Simulation summary

crystal, space group, case, theory, remark, result
V2Pd5Au, I4/mmm, -, PBEsol, not the ground state, N(E) within ~0.4 eV of E_F 0.989 states/eV per atom; spin polarization P close to the Fermi level 86.60 %; highest Gamma-point phonon wavenumber of the calculated cell 243.5 1/cm; largest atomic spin magnetic moment 1.681 μB; alloy formation enthalpy from the Pm-3m parent compounds VPd3 and VAu3 -15.36 meV/atom
(110)-oriented TaRuAu surface, I4mm, 7.0 Å film, N12, -, γ_surf 2.05 J m⁻²
La2GeI2, R-3m, "sheet, 1 layer", HISS, -, conduction band minimum below the vacuum level 4.46 eV
(010)-oriented Mg2Ag3In surface, Cmmm, 20.8 Å film, HSEsol, -, theoretical VBM–CBM gap 0.00 eV
Pd3Se8, R-3, "neutral H_{i}, 44-atom cell, from the pure elements", r²SCAN+rVV10, doubtful: it includes the strain energy of another functional's geometry, defect formation enthalpy ΔH_f 0.73 eV
NiTa2S6, -, free-standing 2D crystal, AM05, -, work function φ 5.52 eV
(11-20)-oriented RhAuSn2 surface, P-3m1, 10.4 Å film, r²SCAN, -, theoretical VBM–CBM gap 0.00 eV
(110)-oriented TiVWMn surface, F-43m, 8.5 Å film, r²SCAN, -, work function φ 4.63 eV
BaSrAu2Sn, C2, -, PET-MAD-S 1.6 (machine-learned potential), -, average volume per atom 28.9 Å^3/atom
PtPdNi3, C2/m, "Co substituting for Pd, 1 in 6", r²SCAN, -, N(E) within ~0.4 eV of E_F 1.015 states/eV per atom; spin polarization P close to the Fermi level -67.02 %; total spin magnetic moment of the cell 20.05 μB; largest atomic spin magnetic moment 2.198 μB
cubic double perovskite strontium aluminum tantalate, -, "Re_{Ta}, 1 in 4", PBEsol, -, total spin magnetic moment of the cell 1.999 μB; largest atomic spin magnetic moment 1.425 μB
NiBi2F8, -, "Sn_{Bi} in a sheet, 1 in 6", HISS, not the ground state; doubtful, conduction band minimum below the vacuum level 4.94 eV
NdPtIn, P-62m, -, PBEsol, -, lattice constant a 7.557 Å; density 11.32 g/cm^3; mean nearest-neighbour distance 2.890 Å; shortest interatomic distance 2.778 Å
In2Ga3AsSb4, Imm2, -, PBEsol, -, theoretical VBM–CBM gap 0.00 eV
RbSc5Se8, C2/m, -, r²SCAN, -, density 4.308 g/cm^3; mean nearest-neighbour distance 2.733 Å; lattice constant a 19.98 Å; b-axis length 3.896 Å; cell length c 9.634 Å; interaxial angle β in the conventional cell 104.5 deg
MgCu2SiS2Se2, Fmm2, "(110) surface, 8.3 Å film", BEEF-vdW, doubtful: it includes the strain energy of another functional's geometry, γ_surf 0.70 J m⁻²
Y5SbBi4, Immm, "neutral H interstitial, 30-atom cell", HSE12, -, N(E) within ~0.4 eV of E_F 0.142 states/eV per atom
Pt9Zn2Sn, P4/mmm, "Ag substituting for Pt (site 2 of 4), 1 in 18", r²SCAN, -, N(E) within ~0.4 eV of E_F 0.639 states/eV per atom
Zr3S3Se2Te, P3m1, "Sb_{Zr} (next to 6 S), 1 in 12", HSE06+D3(BJ), -, energy of substitution 4.75 eV
Hf2Zr2SnS10, C2/m, "free-standing 2D crystal, 1 layer", HISS, -, average electron effective mass 0.45 m0
CrRh2, P63/mmc, -, HSE06, -, N(E) within ~0.2 eV of E_F 0.566 states/eV per atom
TaWS3Te, P1, "neutral W_{S} (site 5 of 6), 24-atom cell", HSE06, -, N(E) within ~0.4 eV of E_F 0.238 states/eV per atom
Ag3I2ClBr6, C2/m, -, PET-OMAD-S (machine-learned potential), -, heat of formation -0.29 eV atom⁻¹
Au2GaSn2, Cmc21, -, PET-OMat-S (machine-learned potential), without LO-TO splitting, highest Γ-point phonon frequency 177 1/cm